Computed values

Task: estimate the r²SCAN result for the bound F–vacancy pair, with the vacancy on the Au site, in cubic Al2 Au1 (Fm-3m) (F adjacent to 2 Al).
Answer: Bader charge on F -1.01 e and Bader atomic volume of fluorine 13.6 Å³

Q: What does r2SCAN on r2SCAN+rVV10 geometries give for an F atom (bonded to C; one of 6 alike) of intact adsorbed hexafluoroacetylacetone (enol) on Ir(111)-(2×2) with 0.25 ML of O in fcc sites (adsorbed at an areal density of 0.98/nm²) (remark: a bond of the surface opens)?
A: The ground-state partial charge on F from Bader analysis is -0.66 e, the net Bader charge of the core-ionized fluorine atom, core-hole charge included is 0.04 e and the increase in the adsorbate's Bader electron population with the core hole (an overestimate of the charge transfer) is 0.56.

Q: What does r2SCAN on r2SCAN+rVV10 geometries give for a surface F atom (bonded to Hf; 0.5 Å below the adsorbate-free surface's top heavy atom) beside intact adsorbed hexafluoroacetylacetone (enol) on HfO2(-111) (monoclinic, fluorinated, F coverage 18.3 nm⁻²) (adsorbed at an areal density of 0.76/nm²) (remark: the surface is metastable, as it has a lower form; a bond of the surface opens)?
A: The ground-state partial charge on F from Bader analysis is -0.68 e and the net Bader charge of the core-ionized fluorine atom, core-hole charge included is 0.04 e.

Task: estimate the r2SCAN on r2SCAN+rVV10 geometries result for an F atom (in FN; bonded to N; accepting an H bond from O) of reacted NF3 (split into FNO (with O from the slab, with no bond to the surface) and 2 × F (on Si)) on dehydrated amorphous SiO2 surface exposing strained silicon atoms and bearing 1.4 free OH groups per square nanometer (adsorbed at an areal density of 0.69/nm²) (remark: one small patch, and a learned potential made the glass; the surface is metastable, as it has a lower form; other products may be lower).
Answer: ground-state partial charge on F from Bader analysis -0.47 e